[DFT (r2SCAN)] Cu₆ZnGe₂ (P6̄2m): hyperbolic bandwidth = 0.00 eV, C* = 4, L* = 85, red–green coordinate a* = -2, b* = 3, lowest plasma energy Ep over electric-field directions = 6.42 eV